First-principles data

[EAM (force field)] PtAgAu2 (space group P2/m, no. 10): bulk modulus B = 157 GPa